Calculated properties

GGA-PBEsol predicts that neutral Hf on the Ga site (HfGa) (next to 4 Ga, 2 Hf and 6 Ti) in orthorhombic HfTi5Ga6 (space group No. 71) (36-atom cell) has a DOS within ~0.4 eV of EF of 0.768 states/eV per atom.

HSE06+D3(BJ) gives a 2D form of monoclinic Hf3TaSe8 (space group No. 10) (1 layer) a DOS within ~0.2 eV of EF of 0.242 states/eV per atom.

DFT-LDA predicts that monoclinic PbBiO2F (space group No. 11) (remark: doubtful) has a directionally averaged hole effective mass (harmonic mean) of 1.900 m0.

HSE12s gives monoclinic ZrSi2 (space group No. 15) a DOS within ~0.4 eV of EF of 0.218 states/eV per atom.

PET-OMat-S (machine-learned potential) gives trigonal Pd2Ag7(10-10) (space group No. 162) (8.5 Å film) a specific surface energy of 1.03 J/m².

rVV10 predicts that N substituting for Se (site 1 of 7) in ZrSn3SSe7 (space group P1) (1 in 14) has a unit-cell parameter a of 3.907 Å, a lattice constant b of 6.804 Å, a c-axis lattice parameter of 12.19 Å, an avg. dopant–NN distance (3 neighbors) of 2.362 Å and a relative change in volume per atom of -2.489 %.

GGA-PBEsol predicts that Ga replacing Co (GaCo) in Heusler FeCo2Ge (1 in 16) has a DOS within ~0.4 eV of EF of 1.062 states/eV per atom, an electron spin polarization in an energy window around EF of -64.54 %, a total spin moment per cell of 41.51 μB and a largest single-site spin moment (m_max) of 2.800 μB.

MACE-MPA-0 (machine-learned potential) predicts that tetragonal Zr5RuCo4 (space group No. 123) has a mean atomic volume of 16.6 Å³ per atom.

r2SCAN+rVV10 predicts that rhombohedral HfZrVSe6 (space group No. 146) (remark: doubtful: it includes the strain energy of another functional's geometry) has a ΔE_mix vs. R-3 Zr2VSe6 and R-3 Hf2VSe6 of -1.579 meV per atom.

rev-vdW-DF2 gives tetragonal BaCaPb(1 0 1) (space group No. 129) (13.3 Å film) a work function of 3.70 eV.

r2SCAN+SOC gives a 2D form of monoclinic TaMoSe4 (space group No. 8) (2 layers) a conduction band minimum below the vacuum level of 5.34 eV.

r2SCAN meta-GGA gives orthorhombic Mg2LaPt (space group No. 63) a mean atomic volume of 23.5 Å³ per atom.